C2H6Cl5SeTa (Cmc21), at 1 GPa | rev-vdW-DF2 | directional harmonic mean hole mass ⟨1/m_h*⟩⁻¹: 4.804 m₀
C14H8Se2 (Pbca) | r2SCAN+rVV10 | calculated electronic band gap: 2.68 eV
Ca3Y2MoO9 (P-3m1) | revTPSS | directional harmonic mean hole mass ⟨1/m_h*⟩⁻¹: 1.460 m₀
PtLi8 (I4/mmm), ε_biax = -3.6% in the (001) plane | r2SCAN meta-GGA (remark: doubtful) | V/N: 16.5 Å³/atom
In3P2Sb (I4/mmm), under an applied pressure of 2 GPa | r2SCAN+SOC | electronic DOS in a window of about ±0.2 eV centered on the Fermi energy: 0.471 states/eV per atom
Cs2CeCl6 (cesium hexachlorocerate(IV)) (Fm-3m) | PBEsol+U | calculated electronic band gap: 1.84 eV
ordered Mg0.5Cd0.5S0.25Se0.5Te0.25 (Amm2) | PET-OMat-S (machine-learned potential) | G_H: 14.77 GPa | Young's modulus (Voigt–Reuss–Hill average): 39.74 GPa | Poisson's ratio (Voigt–Reuss–Hill average): 0.345 | longitudinal sound speed in the polycrystalline material: 3.843 km/s | transverse elastic wave velocity in the polycrystal: 1.870 km/s | θ_D from elastic constants: 203.5 K
ordered MgSnS0.5Te1.5 (P4mm) | HSE06 hybrid DFT | calculated electronic band gap: 0.33 eV
MoMnFeGa (P-43m) | r2SCAN meta-GGA (remark: doubtful: a missing or small moment may come from starting with too little spin, or none) | V/N: 12.3 Å³/atom
RuPt3 (Pm-3m) | OFR2 | enthalpy of formation: 0.07 eV/atom
SrCa2Cu9 (R-3m), ε_biax = -2% in the (0001) plane | DFT (PBEsol) | electronic DOS in a window of about ±0.4 eV centered on the Fermi energy: 0.446 states/eV per atom | strain-induced change in total energy: 5.256 meV/atom | ⟨σ_∥⟩ (tension positive): -2.413 GPa
MoMn3B4 (Pm) | PET-OMat-S (machine-learned potential) | lowest ω_opt(Γ) (< 0 if imaginary): 202.2 1/cm
RbNaZnSe2 (C2/c) | MACE-MPA-0 (machine-learned potential) | V/N: 29.8 Å³/atom
Ta2Ir5Rh (Amm2) | HSE06 hybrid DFT | electronic DOS in a window of about ±0.2 eV centered on the Fermi energy: 0.245 states/eV per atom
Ag2O (silver oxide) (R-3m), +3.6% biaxial strain in (0001), no Poisson relaxation | DFT (PBEsol) | calculated electronic band gap: 0.00 eV; vs observed: unstrained Ag2O (Pn-3m): band gap = 1.4 eV
Co2Ga2Se5 (P-3m1), at 1.5 GPa | r2SCAN+rVV10 | net magnetic moment μ: 0.22 μ_B/atom
Nb3B2 (P4/mbm), +3% strain along [110], no Poisson relaxation | OFR2 | electronic DOS in a window of about ±0.2 eV centered on the Fermi energy: 0.278 states/eV per atom
In6AlSb7 (R3m), +1.5% uniaxial deformation along [1-100] | r2SCAN meta-GGA | strain-induced change in total energy: 1.509 meV/atom | applied uniaxial stress (σ > 0 for tension): 0.945 GPa
Ta2WFe (P4/mmm), spin-restricted | r2SCAN-L | electronic DOS in a window of about ±0.4 eV centered on the Fermi energy: 0.769 states/eV per atom
Cr3Ge (P63/mmc) | r2SCAN meta-GGA | electronic DOS in a window of about ±0.2 eV centered on the Fermi energy: 0.733 states/eV per atom
NbRuCo4 (F-43m), +1.5% biaxial strain in the (111) plane | rSCAN | electronic DOS in a window of about ±0.2 eV centered on the Fermi energy: 0.795 states/eV per atom | spin polarization ratio near the Fermi energy: -35.51 % | highest spin magnetic moment among all atomic sites: 1.870 Bohr magnetons
PbGe2Si5 (Pmm2), +2.4% strain along [001], no Poisson relaxation | GFN1-xTB (tight binding) | strain-induced change in total energy: 4.360 meV/atom | applied uniaxial stress (σ > 0 for tension): 2.302 GPa
BaMo2O4 (Imma) | r2SCAN0 | highest spin magnetic moment among all atomic sites: 2.394 Bohr magnetons
V2Fe (I4/mmm) | DFT (PBEsol) | elastic stiffness constant C12: 209.3 GPa | elastic stiffness constant C13: 147.0 GPa | elastic stiffness constant C33: 386.6 GPa | elastic stiffness constant C44: 88.57 GPa | highest spin magnetic moment among all atomic sites: 0.377 Bohr magnetons | Poisson's ratio (Voigt–Reuss–Hill average): 0.335